1. HfCoGe (space group Pnma), (001) surface, 14.2 Å film: r²SCAN E_vac − E_F 3.73 eV
2. YAg2In, film, in (110) orientation,, ~10 Å thick, outermost Ag replaced by Au: r²SCAN electronic density of states near the Fermi level (within about 0.2 eV) 0.450 states/eV per atom